{"compound": "reaction O2* → 2 O* on Ir(211) precovered with 1.6 hfac per nm²", "system": "1.82 nm² cell, hfac: hexafluoroacetylacetonate", "method": "RPBE//rev-vdW-DF2", "remark": "any barrier to entering the layer is left out", "ETS − E(gas-phase reactant) [eV]": -2.23}